DFT results

Q: What does optB88-vdW give for the (110) face of AlPd5Zn4 in P4/mmm, no. 123 (6.6 Å film) (remark: doubtful: it includes the strain energy of another functional's geometry)?
A: The surface energy is 1.42 J/m2.

Task: estimate the PBEsol result for Ga3Y in Pm-3m, no. 221.
Answer: density of states within about 0.2 eV of the Fermi level 0.403 states/eV per atom and mean Fermi velocity 7.597 10⁵ m/s

Q: What does PBEsol give for ordered CaAl0.75Ga0.25AsO in Cm, no. 8?
A: The hole mass (harmonic mean over directions) is 0.281 m_e and the energy of mixing from CaAlAsO and CaGaAsO in the P63mc structure is 0.890 meV/atom.

Task: estimate the HSE06 result for the (001) surface of Pd3AsSe in C2/m (12.8 Å film).
Answer: calculated band gap 0.00 eV

Q: What does AM05 give for neutral V_{Mg} (next to 10 Mg and 2 Sn) in Mg14SnY in P-6m2, no. 187 (32-atom cell, from the pure elements) (remark: doubtful: it includes the strain energy of another functional's geometry)?
A: The formation energy is 0.94 eV.

Q: What does r2SCAN give for the (001) face of AmI2 in P21/c, no. 14 (15.2 Å film)?
A: The ionization energy is 3.52 eV.

Task: estimate the r2SCAN result for BeNi2Si in P4/mmm, no. 123.
Answer: lattice constant a 2.750 Å and lattice constant c 5.192 Å

Task: estimate the r2SCAN result for the (110) face of Ni2ScZn in P4/mmm, no. 123 (4.4 Å film).
Answer: mean distance to the nearest neighbour 2.457 Å, distance between the film's outermost nuclei 2.556 Å and shortest distance between two atoms 2.428 Å

Q: What does rVV10 give for a sheet of In2ZrI6 in R-3 (4 layers)?
A: The cleavage energy is 0.29 J/m2.

Task: estimate the v2-sregTM result for neutral V_{O} in Ba3MgO in Pm-3m, no. 221 (40-atom cell).
Answer: density of states within about 0.4 eV of the Fermi level 1.056 states/eV per atom

Q: What does SevenNet-0 (machine-learned potential) give for Fe2MnPdTi4 in P4/mmm, no. 123?
A: The volume is 13.7 Å³/atom.

Q: What does HSE06 give for a (110) slab of NiY2Zn (about 10 Å thick, with Cu for the outermost Y)?
A: The work function is 3.96 eV.

Q: What does r2SCAN give for ordered Sr0.25Ca0.75PdP in Pmm2, no. 25?
A: The formation energy is -1.12 eV/atom.

Q: What does SCAN+rVV10 give for AgCa3S8Y3 in R-3m, no. 166?
A: The calculated widest gap near the Fermi level is 0.454 eV and the calculated gap between filled and empty levels is 0.454 eV.

Task: estimate the PBE0 result for CdCu2GeSe2Te2 in C2, no. 5.
Answer: calculated gap between filled and empty levels 1.370 eV

Task: estimate the BEEF-vdW result for Ge2In4Sr3 in C2/m, no. 12 (remark: doubtful: it includes the strain energy of another functional's geometry).
Answer: formation energy -0.41 eV/atom

Q: What does PET-OMat-S (machine-learned potential) give for Lu_{Sc} (8-fold site) in GaPtSc4Zn2 in R-3m, no. 166 (1 in 16)?
A: The substitution energy is 0.14 eV.

Task: estimate the WC result for Zr substituting for Ti in Ti2PdZn in I4/mmm (1 in 18).
Answer: density of states within about 0.4 eV of the Fermi level 1.139 states/eV per atom

Q: What does PBEsol give for the (10-10) face of CuIn3La3Rh2 in P-62m, no. 189 (6.5 Å film)?
A: The work function is 2.80 eV.

Q: What does LDA give for CaIr4Y in F-43m, no. 216?
A: The density of states within about 0.4 eV of the Fermi level is 0.816 states/eV per atom.

Q: What does HSE06 give for HfLa3Sb5 in P63/mcm, no. 193?
A: The density of states within about 0.4 eV of the Fermi level is 0.245 states/eV per atom.

Task: estimate the LDA result for the (001) face of GeHfMo in Pnma, no. 62 (12.4 Å film).
Answer: density of states within about 0.2 eV of the Fermi level 0.538 states/eV per atom

Q: What does PBEsol give for the (001) face of CoMo5Ta6 in Immm, no. 71 (6.7 Å film)?
A: The work function is 4.87 eV.

Task: estimate the PET-MAD-S 1.6 (machine-learned potential) result for Cu2In2MgS5 in Cm, no. 8 (remark: without LO-TO splitting).
Answer: highest zone-center phonon frequency 377 cm-1